Q: What does RPBE give for calcium difluoride in Fm-3m (at 5 gigapascals)?
A: The conduction-band effective mass is 0.56 m₀.

Q: What does DFT (PBEsol) give for CdCS3 in R-3c?
A: The conduction-band effective mass is 0.49 m₀.